compound & symmetry & case & functional & remark & result \\
\hline
5-atom Sb cluster adsorbed on H-passivated Si(100)-2×1, one H bonded to every dimer atom & - & lowest-energy geometry found, no chemical reaction with the support & PBEsol & the same calculation in r2SCAN+rVV10 missed its lab check & average binding energy per atom of the supported cluster, free-atom reference (positive = bound) 2.53 eV \\
gaseous InMe2(iPr-amd) & - & name: (N,N'-diisopropylacetamidinato)dimethylindium & binary-encounter-Bethe (BEB) theory on Hartree-Fock orbitals with an ωB97M-V threshold & not checked against measurements & total ionisation cross section σ$_{ion}$ for 8 eV electrons 0.131 Å²; total ionisation cross section σ$_{ion}$ for 10 eV electrons 0.654 Å²; total ionisation cross section σ$_{ion}$ for 12 eV electrons 1.60 Å²; total ionisation cross section σ$_{ion}$ for 15 eV electrons 4.17 Å²; total ionisation cross section σ$_{ion}$ for 20 eV electrons 11.4 Å²; total ionisation cross section σ$_{ion}$ for 30 eV electrons 22.3 Å² \\
monoclinic HfO2 & P21/c & Ba on Hf's site next to a vacancy of O, charge -1, spin 1/2, on the O site with 3 Hf at a mean 2.08 Å, about C1 symmetry & r2SCAN on HSE06 geometries & - & spin population summed over all Ba atoms 0.17 electrons; spin population summed over all Hf atoms 0.54 electrons; spin population summed over all O atoms 0.30 electrons \\
reconstructed amorphous Al$_{2}$O$_{3}$ with F & - & one impact of a neutral 5 eV H atom, normal incidence, aimed 0.1 Å from the highest Al atom, on a line passing 0.84 Å from an F 1.3 Å above the top and 0.10 Å from an Al at the top, slab at 0 K & r2SCAN molecular dynamics & one trajectory, not a mean; a learned potential made the glass & final kinetic energy of the remaining atoms after 94 fs 0.25 eV; ΔE$_{pot}$(t$_{end}$ = 94 fs) 0.44 eV; energy dissipated by the damping representing the surrounding solid by the end of the 94 fs run 0.01 eV \\
bare W(110) surface & - & Cl atom (bonded to Zr, and to W of the surface; one of 3 alike) of intact adsorbed ZrCl4, adsorption density 0.88 nm⁻² & r2SCAN+rVV10 & partly dissociated, with a bond stretched by over 18% & chlorine–zirconium bond length 2.51 angstrom; length of the Cl-W bond to the substrate 2.56 angstrom; height above the topmost non-hydrogen atom of the adsorbate-free surface 2.6 angstrom \\
InGaZnO4 & P2/m & Al on Ga's site next to a vacancy of Zn, with its cations ordered, net spin 0 μB at charge 0 and 1 μB at charge -1, in a metastable form at charge 0 & HSE06 & one charge is never the lowest (negative U); may be a broken-symmetry spin state & total mass-weighted distortion ΔQ (0/-1) 4.96 amu^½ Å; largest shift in atomic position between the relaxed 0 and -1 charge states 0.28 angstrom \\
Al substituting for Ni at the coincidence interface of Si-terminated NiSi2(111) with N-terminated TiN(111) & - & one solute atom per 0.88 nm², matched at 7:12 surface cells, rotated by 10.9°, TiN strained by -2.8% and -2.8% & r2SCAN & this method missed its lab check; an idealized interface, with no sites tried inside the TiN; may not be fully relaxed; the conductor would break within itself first; the fracture surfaces are metastable & Rice-Wang change in work of separation per solute atom, solute on the NiSi$_{2}$ fracture surface (negative if embrittling) -1.48 eV; solute-induced change in the work of separation per unit area, with the solute left on the NiSi$_{2}$ fracture surface -0.27 J/m² \\
Ir(C$_{2}$H$_{4}$)$_{2}$(acac) adsorbed on Ir(211) precovered with 6.6 CH$_{3}$ per nm² & - & 1.82 nm² cell, acac: acetylacetonate & rev-vdW-DF2 & this method missed its lab check on clean surfaces; it may split as it lands; it binds differently on the clean surface & weakening of adsorption relative to the clean surface (positive if weaker) 2.45 eV \\
amorphous In-Ga oxide (In:Ga = 2:1) & - & O atom (bonded to 3 In and 1 Ga; to 2 In and 1 Ga without the defect; 2.41 Å from the defect) at an O vacancy (charge +2; the missing O was bonded to 2 In and 2 Ga; nearest metals In at 1.8 Å, Ga at 2.1 Å, In at 2.2 Å, Ga at 2.6 Å and Ga at 3.4 Å) & r2SCAN & not checked against measurements; a learned potential made the glass; includes a lasting rearrangement of the glass; without the cell's charged background, about 0.2 eV higher per unit of positive charge; with the core hole its sign may differ & O 1s binding energy shift in the initial-state approximation, relative to the O mean in the pristine film 0.16 eV; defect-induced initial-state shift in the O 1s binding energy of the same atom 0.36 eV \\
WS$_{2}$ & - & S primary knock-on atom (PKA), 2H phase, CN = 3 (W), 150-atom supercell, T = 0 K, r2SCAN+rVV10 lattice parameters, v₀ ∥ [-1 0.24 0.76 0.03], 38° from a bond axis, miss distance 0.9 Å to the S atom 3.0 Å ahead, single MD trajectory, 20.6 eV PKA & r2SCAN molecular dynamics & - & excess potential energy over the defect-free crystal at t = 39.47 fs 10.49 eV; excess potential energy over the defect-free crystal at t = 61.55 fs 16.34 eV; excess potential energy over the defect-free crystal at t = 90.28 fs 13.61 eV; excess potential energy over the defect-free crystal at t = 133.09 fs 13.95 eV; excess potential energy over the defect-free crystal at t = 199.65 fs 14.05 eV; excess potential energy over the defect-free crystal at t = 295.62 fs 12.16 eV \\
second transition state in the aqueous cleavage of the Si-O bond of SiF3-OSiH3 (a cluster model of SiO2) by water (helped by acetic acid) & - & 3 further explicit waters, etchant at 1 mol/L, associative path; at this point: Si-O forms & B3LYP-D4/C-PCM & - & distance between the central Si and the leaving O 1.639 angstrom; magnitude of the imaginary wavenumber 74 cm-1; incipient Si–O bond length 2.993 angstrom; angle between the forming bond and the leaving-group bond 178 degrees \\
a free-standing (001) film of 6 cation layers cut from polar orthorhombic (Pca21) ZrO2 & - & polar axis c, 1×2 cell, with 2 × (OH⁻ added on the positive face and H⁺ added on the negative face), doped with 2 Nd for Zr and 1 O vacancy per 53 Å² cell, dopants in the middle layers & PBEsol on r2SCAN+rVV10 geometries & not checked against measurements; includes a rearrangement of a face & solution energy of Nd taking up hexagonal Nd$_{2}$O$_{3}$ and giving off monoclinic ZrO$_{2}$ -0.100 eV per Nd \\
reaction Al(CH₃)₃* + RuCl₂(CO)₃* → Al(CH₃)₃Cl* + RuCl(CO)₃* on the Al/Ru-terminated RuAl(110) surface & - & - & optB88-vdW//rev-vdW-DF2 & the same calculation in rev-vdW-DF2 missed its lab check; only an estimate, as no saddle converged & barrier height from the separately adsorbed reactants 3.72 eV \\
Si on Zn's site with added H near the interface of amorphous Al2O3 on ZnO(11-20) & - & 2.4 Å into the ZnO from interface 1 & HISS & one site in one model; not checked against measurements & energy released on binding a free H atom when E$_{F}$ lies at the top of the ZnO valence band 4.52 eV; BE w.r.t. free H atom (positive = bound, midgap E$_{F}$ in ZnO) 2.80 eV; hydrogen binding energy referenced to the isolated atom in the n-type limit (Fermi energy at the CBM of ZnO, positive if favorable) 1.08 eV \\
beta-Ga2O3 & C2/m & Ca on Ga's site next to a vacancy of O, on the O site with 3 Ga neighbours at a mean 1.91 Å and the Ga site with 6 O neighbours at a mean 2.00 Å, net spin 0 μB at charge +1 and 1 μB at charge 0 & HISS & one charge is never the lowest (negative U); one vibration describes it poorly; such values missed their lab check & Huang–Rhys factor S for relaxation in charge state +1 from the geometry of charge state 0 110; effective vibrational energy ħΩ of the charge +1 state along the +1/0 configuration coordinate 18 meV; effective vibrational energy ħΩ of the charge 0 state along the +1/0 configuration coordinate 25 meV \\
the aqueous cleavage of the In-As bond of In(OH)2(H2O)-AsH2 (a cluster model of InAs) by water & - & 4 further explicit waters, in pure water, hydrolysis & PBE0-D3(BJ)/SMD//B3LYP-D4 & this method missed its lab check; the metal has fewer neighbors than in many solids, so may react far more easily than its film; the metal may hold too few waters; ωB97M-V's barriers on metals are below measured ones & largest free energy barrier at 25 °C measured from the reactants or any preceding minimum 92.8 kJ/mol; log10(k$_{Eyring}$/s⁻¹) per bond at 25 °C in pure water -3.5 \\
a shorted capacitor of polar (Pca21) Hf0.5Zr0.5O2 (001) between Ti-ended TiN(111) electrodes & - & 8 cation planes thick, ordered alloy, rock-salt TiN strained to fit the film, abrupt single-domain model, polarization counted from cubic fluorite, with Pt in place of the metal of the electrode's first plane at its top interface & PBEsol on r2SCAN+rVV10 geometries & not checked against measurements; an electrode reconstructed & ΔΦ$_{Bn}$ (mean of top and bottom interfaces, up minus down polarization) 0.35 eV; energy asymmetry between the polar states, E(P$_{up}$) − E(P$_{down}$) -2.00 J/m² \\
formation of HCO* and OH* from HCOOH* on molybdenum (110) precovered with (CH$_{3}$)$_{3}$CN at an areal density of 1.7 × 10¹⁴ cm⁻² & - & simulation cell of 1.75 nm² in the surface plane & r2SCAN+rVV10//rev-vdW-DF2 & not checked against measurements & reaction energy with each species adsorbed separately -1.67 eV \\
diffusion of the interstitial O along the coincidence interface of RuAl(110) with Ti-terminated TiN(111) & - & periodic interface cell with 13:21 surface cells, 11.3° between the lattices, TiN strain 1.7% × -1.2% & r2SCAN & this method missed its lab check; an idealized interface & E$_{seg}$ relative to the same defect in bulk RuAl (negative = bound) -2.33 eV \\
rock salt-type AlN:Be,Ge (8.33% Be, 8.33% Ge, relative to all cations) & - & no applied stress, one SQS realization with cell contents Al$_{40}$Be$_{4}$Ge$_{4}$N$_{48}$ & LDA & the same calculation in r2SCAN+rVV10 missed its lab check & energy difference from the wurtzite phase, E − E$_{wurtzite}$ 286.1 meV per formula unit \\
Ru(acac)2(CO)2 adsorbed on Ru(10-15) precovered with 5.9 Si per nm² & - & 1.69 nm² cell, acac: acetylacetonate & RPBE//rev-vdW-DF2 & the same calculation in rev-vdW-DF2 missed its lab check on clean surfaces; an adsorbed state may be short-lived; the clean surface was searched harder than the layer & weakening of adsorption relative to the clean surface (positive if weaker) 1.23 eV \\
HfN(110)/wz-AlN(0001)/HfN(110) stack in short circuit & - & 8 cation layers thick, rock-salt HfN strained to match the film, abrupt interfaces, single domain & r2SCAN+rVV10 & not checked against measurements & electric field across the film thickness (negative when opposing the polarisation) -6.5 MV/cm \\
shorted PbTiO$_{3}$-based FeCAP (P4mm phase, (001) orientation) with Pt(001) electrodes & - & 17 cation planes thick, ending in TiO2, fcc Pt strained to fit the film, abrupt single-domain model, with Al in place of all the outermost cations at its top interface, polarized toward the top interface, reached by spontaneous reversal from the opposite polarity & RPBE on r2SCAN+rVV10 geometries & not checked against measurements; carriers spilled into the film in r2SCAN+rVV10, so barriers and fields reflect a pinned band edge, not the interface & shift of the top interface's electron barrier from the stoichiometric interface's (with the stoichiometric capacitor polarized the opposite way) -0.81 eV \\
amorphous In-Zn oxide (In:Zn = 1:1) & - & O atom (bonded to 2 In and 2 Zn; 3.20 Å from the defect) at an O vacancy (charge 0; the missing O was bonded to 2 In and 2 Zn; nearest metals In at 1.4 Å, Zn at 1.7 Å, In at 2.6 Å, Zn at 2.7 Å and Zn at 3.0 Å) & r2SCAN & such values missed their lab check; a learned potential made the glass; it may ionize in a larger cell & ¹⁷O quadrupolar coupling constant C_Q -2.53 MHz; quadrupolar asymmetry parameter η$_{Q}$ 0.88 \\
excess Ga atom in non-crystalline ZrO$_{2}$ & - & electron chemical potential at midgap & DD-PBE0 on r2SCAN geometries & not checked against measurements; a learned potential made the glass & q of the most stable charge state 3 e \\
amorphous Ga-Zn oxide (Ga:Zn = 2:1) & - & O atom (bonded to 2 Ga and 1 Zn; 3.68 Å from the defect) at an O vacancy (charge +2; the missing O was bonded to 2 Ga and 1 Zn; nearest metals Ga at 1.9 Å, Ga at 2.2 Å, Zn at 2.5 Å, Ga at 3.4 Å and Ga at 3.5 Å) & r2SCAN & such values missed their lab check; a learned potential made the glass & ¹⁷O quadrupolar coupling constant C_Q 4.65 MHz; quadrupolar asymmetry parameter η$_{Q}$ 0.51 \\
Zn on Ta's site in amorphous Cu50Ta50 & - & mean over sites & RPBE on r2SCAN geometries & not checked against measurements; a learned potential made the glass; only 2 sites gave a value & substitutional formation energy referenced to bulk Zn and bulk Ta 0.27 eV \\
cubic MgZn$_{7}$Se$_{8}$ & F-43m, no. 216 & K on the Mg site, atomically ordered alloy & r2SCAN & - & Q$_{Bader}$(K), q = +1 0.79 e; Q$_{Bader}$(K), q = -1 0.75 e \\
amorphous Al2SiO5 & - & reaction Al-O + HCl → Al-Cl + H-O of one molecule with one Al-O bond, at one 1.81 Å bond picked as typical, with the attacked Al bonded to 4 O, and the leaving O to 1 Si and 2 Al at angles of 112° and 122° to the bond, in the product & r2SCAN+rVV10 & a learned potential made the glass; other bonds change too & Bader atomic charge Q of the attacked aluminum centre 2.50 e; partial charge (Bader) on the leaving O -1.54 e; Bader charge of the molecule-derived Cl -0.81 e; Bader charge on the transferred H atom 0.66 e \\
polar orthorhombic (Pca21) HfO$_{2}$ with In on 6.25% of the cation sites and compensating vacancies on 1.56% of the O sites & - & polar-phase (111) in-plane lattice, ε$_{∥}$ = -2%, this phase in its lowest-energy epitaxial orientation, single quasirandom Hf$_{30}$In$_{2}$O$_{63}$ supercell & r2SCAN+rVV10 & - & cell volume normalized per cation site 32.59 Å3; average in-plane stress (positive = tensile, negative = compressive) -8.0 GPa \\
hexagonal TaB$_{2}$ & P6/mmm, no. 191 & diffusion of interstitial O, direction of maximum diffusivity, which lies in the (001) plane & PBEsol + harmonic transition-state theory on rescaled r2SCAN geometries and vibrations & not checked against measurements; the real crystal is probably full of vacancies, unlike this ideal one; a lower path may have been missed; most of the impurity would be trapped at vacancies, so a measured diffusivity would be lower & log10 of the diffusion coefficient in m²/s at 100 °C -17.9; log10 of the diffusion coefficient in m²/s at 400 °C -13.0; log10 of the diffusion coefficient in m²/s at 800 °C -10.7; Arrhenius activation energy E$_{a}$ of diffusion at 400 °C 0.82 eV; log₁₀[D₀/(m² s⁻¹)] at 400 °C -6.9 \\
hydroxylated hexagonal La$_{2}$O$_{3}$(0001) surface with 10.0 OH/nm² & - & reaction O-H* + O-La(C5H5)2* → (O)2La(C5H5)* + CpH (later ligand exchange; following O-H* + LaCp3 → O-La(C5H5)2* + CpH; the grafted La is bonded to one O and two OH of the surface), 1.20 nm² slab cell & r2SCAN+rVV10 & - & ZPE contribution to the activation energy -0.09 eV; change in the reaction energy on including ZPE, with the products fully separated -0.03 eV \\